Crystal  Case  Functional  Remark  Shortest O–Hf bond length [Å]  Maximum O–Hf bond length [Å]
fluorinated monoclinic HfO2(-111) surface (18.3 F/nm²)  surface O atom (bonded to 3 Hf; 3.2 Å below the adsorbate-free surface's top heavy atom; one of 2 alike) beside intact adsorbed Ta(NMe2)5, coverage 0.76 per nm²  r²SCAN+rVV10  the surface is metastable, as it has a lower form; a bond of the surface opens  2.03  2.10